Calculations on a sheet of Bi2OS2 (C2/m) (2 layers) with rVV10 yield an electron affinity of 3.84 eV. Calculations on the (10-10) trigonal Pb5S4Se2Sn surface (P-3m1) (3.6 Å thin film) with SOGGA yield an electron affinity of 3.78 eV. Calculations on the (010) monoclinic Co3CsO6 surface (C2/m) (8.4 Å thin film) with HISS (remark: doubtful: this k-mesh is coarse for a metal) yield an electron affinity of 4.90 eV. With mTASK, we obtain for the (100) tetragonal Cd2Hg2MgSe5 surface (I-4m2) (8.6 Å thin film) an electron affinity of 3.90 eV. Calculations on the (100) tetragonal MgSe4SiTl2 surface (I-42m) (7.9 Å thin film) with DFT (r2SCAN) yield an electron affinity of 4.83 eV. Calculations on the (100) surface of stannite Cu2CdSiTe4 (I-42m) (15.2 Å film) with DFT (r2SCAN) yield an electron affinity of 4.67 eV. Calculations on a free-standing 2D crystal of Se10Sn4Ti with hybrid DFT (HSE06) yield an electron affinity of 5.53 eV. With rVV10+SOC, we obtain for the (001) orthorhombic Cl3K2Tl surface (Immm) (13.3 Å thin film) an electron affinity of 1.80 eV. Calculations on the (010) monoclinic Ge3SSeTe surface (Cm) (4.0 Å thin film) with DFT-PBEsol yield an electron affinity of 3.97 eV. With DFT-PBEsol, we obtain for the (010) orthorhombic CaO3Zr surface (Cmcm) (20.7 Å thin film) an electron affinity of 1.27 eV. With hybrid DFT (HSE06), we obtain for the (010) monoclinic Br4CaRb2 surface (C2/m) (10.8 Å thin film) an electron affinity of 1.96 eV. Calculations on a free-standing 2D crystal of trigonal HfSTe (P3m1) (1-layer-thick film) with HSE06+D3(BJ) (remark: doubtful) yield an electron affinity of 4.44 eV. With DFT-PBEsol, we obtain for a film, in (010) orientation, of O5Sr2Zn3 (with a thickness of about 8 Å, orientation given in the ordered crystal's own axes) an electron affinity of 2.94 eV. Calculations on the (100) surface of InB4Sb5 (Imm2) (3.7 Å film) with DFT-PBEsol yield an electron affinity of 4.05 eV. With HISS+SOC, we obtain for the (100) surface of Cs2TiClBr5 (I4mm) (14.9 Å film) an electron affinity of 4.29 eV. With DFT (r2SCAN), we obtain for the (010) surface of ZnGaNO (Pmc21) (16.7 Å film) an electron affinity of 4.52 eV. With DFT-PBEsol, we obtain for a (100) film of CuAsSe2 (about 8 Å thick (on the ordered crystal's own axes), with Bi for the outermost As) an electron affinity of 4.05 eV. With mBEEF, we obtain for a film, in (11-20) orientation, of Cu2MgSe2 (with a thickness of about 8 Å, orientation given in the ordered crystal's own axes) an electron affinity of 3.96 eV. With rVV10, we obtain for a sheet of CaTlTeI (R3m) (2 layers) (remark: doubtful) an electron affinity of 5.46 eV. Calculations on the (010) monoclinic Ba2InPPb surface (P21/m) (4.7 Å thin film) with DFT-PBEsol yield an electron affinity of 2.25 eV. Calculations on the (11-20) hexagonal BaSbTl surface (P63mc) (9.7 Å thin film) with HISS+SOC yield an electron affinity of 2.58 eV. With DFT (r2SCAN), we obtain for the (010) orthorhombic K2PdS2 surface (Cmc21) (22.9 Å thin film) an electron affinity of 2.86 eV. Calculations on the (0001) surface of CdO (P63/m) (7.4 Å film) with DFT (LDA) yield an electron affinity of 5.16 eV. Calculations on the (11-20) surface of BeCd3S2Te2 (R3m) (4.2 Å film) with HSE12 yield an electron affinity of 3.08 eV. With HISS+SOC, we obtain for the (100) tetragonal AlBCu2Se4 surface (I-4) (10.8 Å thin film) an electron affinity of 5.12 eV. Calculations on the (001) monoclinic CsSe2V surface (C2/c) (8.0 Å thin film) with DFT (LDA) yield an electron affinity of 3.53 eV. With MVS, we obtain for the (010) orthorhombic FeO3Sr2 surface (Immm) (7.6 Å thin film) an electron affinity of 1.68 eV. Calculations on the (11-20) rhombohedral Cd4SSe4Zn surface (R3m) (6.3 Å thin film) with hybrid DFT (HSE06) yield an electron affinity of 3.78 eV. With DFT (LDA), we obtain for the (11-20) surface of MgTi3O6 (R-3) (5.2 Å film) an electron affinity of 4.10 eV. With DFT-PBEsol, we obtain for the (11-20) rhombohedral CdPb2SnTe4 surface (R3m) (6.7 Å thin film) an electron affinity of 4.35 eV. With hybrid DFT (HSE06), we obtain for the (11-20) rhombohedral Ca4MgTe5 surface (R-3m) (8.8 Å thin film) an electron affinity of 2.45 eV. Calculations on the (110) surface of BaAs2Te2Se6 (P-1) (4.3 Å film) with hybrid DFT (HSE06) yield an electron affinity of 3.21 eV.